{"compound": "tetragonal ordered NaGa0.5Al0.5SiO4", "space_group": "P-4", "method": "r²SCAN, for one domain at 0 K", "magnitude of d33 along [001] [pC/N]": 0.0}
{"compound": "hexagonal RhSeBr", "space_group": "P63mc", "method": "optB86b-vdW", "ΔEf [eV atom⁻¹]": -0.4}
{"compound": "RbK2LuV2O8", "space_group": "P-3m1", "method": "r2SCAN", "total magnetic moment per atom [μ_B/atom]": 0.0}
{"compound": "HgNbO3", "space_group": "P-3", "method": "r²SCAN+rVV10", "ΔEf [eV atom⁻¹]": -2.1}